Simulation summary

CsAuGa in P2$_1$/c by r2SCAN → mean atomic volume 39.1 A^3/atom
K$_2$Mn$_5$Cl$_{12}$ in P2/m by r²SCAN+U+rVV10 → mean atomic volume 28.1 A^3/atom
KCa$_2$Pt$_2$ in I4/mmm by r2SCAN → total magnetic moment per atom 0.00 Bohr magnetons per atom
Cu$_4$GeO$_8$ in F-43m by r2SCAN → total magnetic moment per atom 0.00 Bohr magnetons per atom